{"formula": "interstitial H in amorphous In-Ga-Zn oxide (In:Ga:Zn = 2:1:2)", "case": "mean over sites", "xc": "HISS + transition-state theory with r2SCAN prefactors", "remark": "a learned potential made the glass; not checked against measurements; leaves out hops that are too fast for the theory, which lowers the mean", "log10 of the lowest-barrier hop's rate per second (charge +1, the proton moves to another O, at 400 °C)": 6.9}